At the DFT-PBEsol level, La4Ti3O12 in R-3 (-1.5% biaxial strain in the (0001) plane) shows an energy relative to the unstrained cell of 6.130 meV/atom and a mean in-plane stress, positive in tension of -5.314 GPa.

At the PET-OMat-S (machine-learned potential) level, SrPbCrNbO₆ in F-43m, #216 (-1.5% (001) biaxial strain) shows an energy relative to the unstrained cell of 6.175 meV/atom and a mean in-plane stress, positive in tension of -5.262 GPa.

According to DFT (LDA), In2GaN3 in P-3m1 (+0.75% biaxial strain in the (10-10) plane) has an energy relative to the unstrained cell of 1.270 meV/atom and a mean in-plane stress, positive in tension of 2.612 GPa.

According to DFT-PBE, a sheet of HfSn2SSe5 (+1% uniaxial strain along a shortest lattice vector, other dimensions held) has an energy relative to the unstrained cell of 0.800 meV/atom and a uniaxial stress, positive in tension of 0.628 N/m.